Computed values

HSE06-D3(BJ)//r2SCAN+rVV10 with a ωB97M-V cluster correction predicts that the etch step (*O)SiF3 + CH3F(g) → *OCH3 + SiF4(g) (CH3F breaking the last Si-O back bond; once the site has reacted with 1 HF) on low-quartz SiO$_{2}$ (0001) surface capped with F at 9.7 atoms per nm² (1.44 nm² cell) (remark: not checked against measurements) has an adsorption energy E$_{ads}$ before reaction (negative = exothermic) of -0.21 eV.